orthorhombic scandium monocarbide (ScC) (Pnma) / DFT-PBEsol / bulk modulus: 162 GPa
orthorhombic Ni5RhIn3PbSn2 (Pmm2) / DFT-r2SCAN / formation energy: -0.19 eV per atom
hexagonal ScBe5(20-21) surface (P6/mmm) / DFT-r2SCAN / work function: 4.23 eV
tetragonal TaW7 (P4/mmm) / DFT-r2SCAN / adsorption energy of H2O by r2SCAN: -0.88 eV / adsorption energy of NH3 by r2SCAN: -1.24 eV / adsorption energy of H2O less that of NH3 by r2SCAN: 0.358 eV